a-InGaZnO$_4$ obtained at a quenching rate of 3 K ps⁻¹, In atom (bonded to 5 O; 3.69 Å from the defect) at interstitial H (charge +1; as a hydroxyl; nearest metals Zn at 2.5 Å, Zn at 2.6 Å, In at 2.7 Å, Zn at 2.9 Å and Zn at 3.0 Å); r2SCAN (remark: not checked against measurements; a learned potential made the glass; without the cell's charged background, about 0.2 eV higher per unit of positive charge; with the core hole its sign may differ); initial-state In 1s core-level binding energy shift relative to the In average in the defect-free film 0.08 eV; change in the atom's initial-state In 1s binding energy on introducing the defect 0.08 eV
amorphous InGaZnO_x (In/Ga/Zn molar ratio 3/1/1), In atom (bonded to 5 O; to 6 O without the defect; 2.47 Å from the defect) at an O vacancy holding one H (charge +1; as H on metal; the missing O was bonded to 2 In, 1 Ga and 1 Zn; nearest metals Ga at 1.9 Å, In at 2.4 Å, In at 2.5 Å, Zn at 2.6 Å and In at 3.4 Å); r2SCAN (remark: not checked against measurements; a learned potential made the glass; without the cell's charged background, about 0.2 eV higher per unit of positive charge; with the core hole its sign may differ); initial-state In 1s core-level binding energy shift relative to the In average in the defect-free film -0.28 eV; change in the atom's initial-state In 1s binding energy on introducing the defect 0.04 eV